CsAs (space group No. 189) by r2SCAN+rVV10 => computed direct band gap 0.75 eV